PBE+D3(BJ) run on NaBiS2 (11-20) [R-3m], 8.0 Å thick finished: valence band maximum below the vacuum level = 4.75 eV